Crystal	System	Theory	Remark	Result
MoO2Br2/SiCl4/H2 thermal ALD of MoSi2 on Mo/Si-terminated tetragonal MoSi2(110)	doses: 10 Pa for 2 s then 100 Pa for 10 s then 100 Pa for 10 s, with 5 s purges	a mean-field microkinetic model on RPBE//rev-vdW-DF2 (worse than guessing on published processes)	this model missed its lab check; no growth of MoSi2, with solid SiO2 favoured; that may be false, as this functional puts deposition too far uphill	net GPC (Mo, 100 °C) 0.00 atoms/nm²; net GPC (Si, 100 °C) -0.096 atoms/nm²; net GPC (Mo, 200 °C) 0.00 atoms/nm²; net GPC (Si, 200 °C) 0.011 atoms/nm²; net GPC (Mo, 300 °C) 0.11 atoms/nm²; net GPC (Si, 300 °C) 0.060 atoms/nm²
thermal atomic layer deposition of Mo on Mo(110) from Mo(C6H6)2 and (CH3)2NNH2, with Mo(C6H6)2 dosed first	doses: 10 Pa for 2 s then 100 Pa for 10 s, with 5 s purges	a mean-field microkinetic model on optB88-vdW//rev-vdW-DF2 (worse than guessing on published processes)	this model missed its lab check; the model has no sink for the precursor's carbon, so any that stays limits growth; saturation is unsure, as dense layers rebuild the surface; no growth of Mo, with solid C favoured; that may be false, as this functional puts deposition too far uphill; the precursor alone deposits more if its residues can form a compound	net GPC (Mo, 300 °C) 0.00 atoms/nm²